PET-OMat-S+D3(BJ) (machine-learned potential) gives SnGeS4 (space group No. 88) an E_form of -0.43 eV atom⁻¹. PBE predicts that the (11-20) surface of InGaAs2 (space group R3m) (6.3 Å film) has a surface energy per unit area of 0.49 J/m². PBE gives a (100)-oriented zirconium oxide surface (space group No. 29) (13.3 Å thin film) a VBM depth below vacuum of 7.20 eV. PET-MAD-S 1.6 (machine-learned potential) gives a Zr dopant on a Ta site in CsCl-type MoTa (site fraction 1/16) a ΔE_sub of 0.63 eV. rev-vdW-DF2 gives GaInSSe (space group No. 8) an E_form of -0.57 eV atom⁻¹. MACE-MPA-0 (machine-learned potential) gives GaIn3Se3S3 (space group No. 1) a Voigt–Reuss–Hill shear modulus of 14.59 GPa, an E_VRH of 40.58 GPa and a maximum zone-centre vibrational frequency of the computational cell of 293.6 cm-1. r2SCAN predicts that LuLaB12 (space group No. 225) (remark: doubtful: the cell and its end members may not have kept one structure) has an excess enthalpy over a mechanical mixture of Pm-3m LuB6 and Pm-3m LaB6 of 4.008 meV atom⁻¹. PET-MAD-S 1.6 (machine-learned potential) predicts that Sn4PbSeTe4 (space group No. 107) has an E_form of -0.34 eV atom⁻¹. PBE predicts that a 2D sheet of PtSnS4 has an electron affinity (EA) of 4.79 eV. HSE06 predicts that a (11-20)-oriented GaCu2ScO4 surface (space group No. 164) (7.7 Å thin film) has an electron affinity (EA) of 2.63 eV. PBEsol gives a (11-20)-oriented GaInP2 surface (space group No. 156) (4.0 Å thin film) a mean nearest-neighbour distance of 2.340 Å, a z_max − z_min of the slab's atomic positions of 2.628 Å and a minimum nearest-neighbour distance of 2.290 Å. PET-OMAD-S (machine-learned potential) predicts that a (110)-oriented chalcopyrite cadmium tin diarsenide surface (4.3 Å thin film) has a surface energy per unit area of 0.46 J/m².